Computed values

Calculations on an O atom (bonded to 3 Ga; 2.54 Å from the defect) at an O vacancy (charge +2; the missing O was bonded to 2 Ga and 1 Zn; nearest metals Ga at 1.9 Å, Ga at 2.0 Å, Zn at 2.7 Å, Zn at 2.8 Å and Zn at 3.2 Å) in amorphous InGaZnO4 (cooled at 3 K/ps) with r²SCAN (remark: such values missed their lab check; a learned potential made the glass) yield a quadrupole coupling C_Q of ¹⁷O of 5.13 MHz and a field-gradient asymmetry η of 0.46. With RPA@PBEsol//r2SCAN+rVV10, we obtain for SiCl4 adsorbed on amorphous SiO2 with 4.1 F per nm² (coverage 0.69 per nm², intact) (remark: not checked against measurements; one small patch, and a learned potential made the glass; the surface is metastable, as it has a lower form) an adsorption energy (negative if bound) of -0.34 eV. Calculations on the gas-phase dissociative ionization e⁻ + FCN → CF⁺ + N + 2 e⁻ (parent molecule: cyanogen fluoride) with PBE0-D3(BJ)//ωB97X-D3(BJ) yield a thermochemical threshold energy at 0 K of 16.67 eV. With r2SCAN+rVV10, we obtain for an F atom (bonded to Si of the surface) of reacted hexafluorobutadiene (split into C4F5 (on N) and F (on Si)) on amorphous Si3N4 (NH2: 4.3 nm⁻², NH: 4.3 nm⁻²) (coverage = 0.86/nm2) (remark: one small patch, and a learned potential made the glass; the surface is metastable, as it has a lower form; other products may be lower) a bond length F-Si (to the surface) of 1.60 Å and a height above the adsorbate-free surface's top heavy atom of -0.3 Å. With RPBE//rev-vdW-DF2, we obtain for scission of surface-bound CHCCHCHCCHC into surface-bound CCHCHCCHC and CH on Ru(10-11) (remark: no saddle, as the path falls straight to the products) an energy of the proposed path's top above the adsorbed reactant of 0.28 eV. Calculations on dissociation of adsorbed BF into B* and F* on Mo(321) at a B precoverage of 23.4 nm⁻² (periodic surface cell of 1.11 square nanometres) with harmonic transition-state theory on optB88-vdW//rev-vdW-DF2 (remark: the same calculation in rev-vdW-DF2 missed its lab check on clean surfaces' barriers; the layer has a lower arrangement that the search missed) yield a log10 of the forward rate constant in s⁻¹ (200 °C) of 1.3, a log10 of the forward rate constant in s⁻¹ (300 °C) of 3.3 and a log10 of the forward rate constant in s⁻¹ (400 °C) of 4.7. With r²SCAN, we obtain for an O atom (bonded to 3 Ga; 2.72 Å from the defect) at an O vacancy (charge +2; the missing O was bonded to 4 Ga; nearest metals Ga at 2.2 Å, Ga at 2.2 Å, Ga at 2.5 Å, Ga at 2.7 Å and Ga at 3.5 Å) in amorphous In-Ga mixed oxide with a molar In-to-Ga ratio of 1:5 (remark: such values missed their lab check; a learned potential made the glass) a quadrupole coupling C_Q of ¹⁷O of 5.82 MHz and a field-gradient asymmetry η of 0.18. With vdW-DF2, we obtain for MeOH adsorbed on TiN(111), with a full layer of O in the places of the next N, and H on one O in three (coverage 1.08 per nm², intact) (remark: not checked against measurements; an idealized termination) an adsorption energy (negative if bound) of -0.60 eV. With LAK + Boltzmann transport with a constant relaxation time, we obtain for monoclinic CoSb2 (geometry optimized at the r²SCAN level, axis convention b < a < c) (remark: the same calculation in r2SCAN missed its lab check on Hall coefficients for a constant mean free path; its Fermi surface is small, so slight doping could change this greatly; a component's sign depends on the scattering that is assumed) an ordinary weak-field Hall coefficient at 295 K (negative if electron-like) (averaged over directions) of 181 ×10⁻¹⁰ m³/C. With BEEF-vdW on rev-vdW-DF2 geometries, we obtain for an ordered monolayer of the alkyne C10H18 (R-C≡CH → RCC* + ½ H2, R = octyl) on clean copper (111) surface (1-molecule cell, 3.64 molecules/nm²) (remark: not checked against measurements) a reaction energy per molecule (from the uncoated surface and the gas, negative if favourable) of -0.75 eV and a work function of the uncoated surface of 4.99 eV. With PBE0-D3(BJ)//ωB97X-D3(BJ), we obtain for SF4Cl⁻ formation by electron attachment to gas-phase SF5Cl with loss of a neutral fluorine atom (remark: not checked against measurements) a thermochemical threshold energy at 0 K of -0.44 eV. With PBE0-D3(BJ)//ωB97X-D3(BJ), we obtain for the gas-phase dissociative ionization e⁻ + MoF5(NH2) → MoF4(NH2)⁺ + F + 2 e⁻ (remark: not checked against measurements) a thermochemical threshold energy at 0 K of 12.53 eV. With r²SCAN, we obtain for an O atom (neighbours In at 2.05 Å (which has 4 O), Zn at 2.12 Å (4 O), Zn at 2.14 Å (5 O), Zn at 2.19 Å (5 O); 2.74 Å from the defect) at an O vacancy (charge 0; the missing O was bonded to 1 In and 3 Zn; nearest metals In at 1.7 Å, Zn at 1.8 Å, Zn at 1.9 Å, Zn at 2.3 Å and Zn at 3.4 Å) in amorphous In-Zn mixed oxide with a molar In-to-Zn ratio of 1:3 (remark: not checked against measurements; a learned potential made the glass; with the core hole its sign may differ) an initial-state O 1s binding-energy shift (relative to its element's mean in the defect-free film) of 0.34 eV and an initial-state O 1s binding-energy shift (relative to the same atom without the defect) of 0.38 eV. With scalar-relativistic LDA, we obtain for an isolated pair of neutral In and La atoms (lowest electronic state found, classical scattering by the repulsive part of the potential, by centre-of-mass energy) (remark: not checked against measurements) a momentum-transfer cross section (at 100 eV) of 5.77 Å², a momentum-transfer cross section (at 300 eV) of 3.63 Å², a momentum-transfer cross section (at 1000 eV) of 2.07 Å² and a momentum-transfer cross section (at 3000 eV) of 1.11 Å². Calculations on an O atom (neighbours Zn at 1.91 Å (which has 4 O), In at 2.03 Å (4 O), In at 2.12 Å (5 O)) in amorphous mixed oxide of indium, gallium and zinc in the atomic proportions 3:1:2 (quenched sample no. 3, free of defects) with HSE06 ΔSCF on r2SCAN geometries (remark: not checked against measurements; a learned potential made the glass) yield a core-level O 1s binding-energy shift (relative to its element's mean in the defect-free film) of -0.03 eV. Calculations on the reaction HBr* → Br* + H* on Si-terminated C49-TiSi2(021) (axes a < c < b) with harmonic transition-state theory on RPBE//rev-vdW-DF2 yield a log10 of the forward rate constant in s⁻¹ (200 °C) of 11.6, a log10 of the forward rate constant in s⁻¹ (300 °C) of 11.7, a log10 of the forward rate constant in s⁻¹ (400 °C) of 11.7, a log10 of the backward rate constant in s⁻¹ (300 °C, per site at unit coverages) of 0.4 and a log10 of the reaction probability per collision from the gas (300 °C) of -3.1. Calculations on Ir in Fm-3m, no. 225 (shear plane (001), shear direction [110], remaining stresses zero) with r²SCAN yield a true shear stress (at 1.4% shear strain) of 3.88 GPa, a true shear stress (at 3.5% shear strain) of 9.57 GPa and a true shear stress (at 7% shear strain) of 18.3 GPa. Calculations on the Fe_Ti defect in rutile TiO2 (charge +2, spin 2, about Cs symmetry, nucleus: O with 3 Ti at 1.94 to 1.98 Å, 4.14 Å from the atom with the most spin, mean of 2 alike) with PBEsol on HSE06 geometries yield an isotropic ¹⁷O hyperfine coupling a of -0.58 MHz, an axial ¹⁷O hyperfine coupling b (A∥ = a + 2b) of -1.10 MHz, a quadrupole coupling eQVzz/h of ¹⁷O of 0.85 MHz and a net spin on the atom (in its Voronoi cell) of 0.025 electrons. With ωB97M-V//ωB97X-D3(BJ), we obtain for the gas-phase DEA reaction TiF3Cl + e⁻ → TiF2Cl + F⁻ (remark: not checked against measurements) a thermochemical threshold energy at 0 K of 2.10 eV. With scalar-relativistic ωB97M-V, we obtain for the isolated neutral In–Ir diatomic system (vs. Ecm, classical scattering on the repulsive part of V(r), lowest state found) (remark: not checked against measurements) a momentum-transfer cross section (at 100 eV) of 5.55 Å², a momentum-transfer cross section (at 300 eV) of 3.64 Å², a momentum-transfer cross section (at 1000 eV) of 2.10 Å² and a momentum-transfer cross section (at 3000 eV) of 1.19 Å². Calculations on the aqueous conversion of [Ti(OH)4(H2O)]⁻ (trigonal bipyramidal, doublet) to [Ti(OH)4]⁻ (tetrahedral, doublet) (mass-balanced with liquid-phase water) with LC-ωPBE-D3(BJ)/SMD//B3LYP-D4 with no outer waters (remark: not checked against measurements) yield a standard Gibbs energy change at 25 °C of -1.2 kJ/mol. With transition-state theory on rev-vdW-DF2//r2SCAN+rVV10 (no better than guessing on published processes), we obtain for the initial uptake of tetrakis(ethylmethylamido)hafnium with no inhibitor on bare Cu(111) versus dried amorphous SiO2, with strained, exposed Si and 1.4 free OH per nm² (precursor gas at 10 Pa) (remark: this method missed its lab check on sticking probabilities; first steps on ideal surfaces, not a film's selectivity; one patch of a glass that a learned potential made; the slab has a lower form; this approach missed its lab check on selectivity; uptake on Cu(111) may be too high; uptake on dried SiO2 may be too high) a log10 of the uptake rate on Cu(111) over that on dried SiO2 (150 °C) of 0.0, a log10 of the uptake rate on Cu(111) over that on dried SiO2 (250 °C) of -0.4 and a log10 of the uptake rate on Cu(111) over that on dried SiO2 (350 °C) of -1.5. With r2SCAN + SOC + Boltzmann transport with a constant mean free path, we obtain for NaCl-type ScBi (cell and coordinates from the r²SCAN meta-GGA) (remark: not checked against measurements; without dispersion, so weakly bound layers or chains may lie too far apart) a transverse orbital magnetoresistance Δρ/ρ (averaged over three axes, with field times mean free path at 100 T nm) of 1.0 %, a transverse orbital magnetoresistance Δρ/ρ (averaged over three axes, with field times mean free path at 1000 T nm) of 59 %, a longitudinal orbital magnetoresistance Δρ/ρ (averaged over three axes, with field times mean free path at 100 T nm) of 0.067 % and a longitudinal orbital magnetoresistance Δρ/ρ (averaged over three axes, with field times mean free path at 1000 T nm) of 1.9 %. With ωB97M-V//r2SCAN+rVV10, we obtain for ZrCl4 bound to hydroxylated monoclinic HfO2(-111), areal OH densities: terminal 2.3/nm², bridging 2.3/nm² (molecular adsorption, coverage 0.76 nm⁻²) (remark: not checked against measurements; at best metastable, as a reacted form is lower in r2SCAN+rVV10; a bond of the surface opens) an adsorption energy (negative if bound) of -3.22 eV.